[rev-vdW-DF2] SiGe (P3m1), (11-20) surface, 7.9 Å film, hydrogen-capped (remark: doubtful: it includes the strain energy of another functional's geometry): excess energy per unit surface area vs. the bulk and free H2 molecules = 0.365 J m-2
[PET-OMat-S (machine-learned potential)] Ge-I, (311) slab, 3.5 Å thick hydrogen-passivated film: excess energy per unit surface area vs. the bulk and free H2 molecules = 0.367 J m-2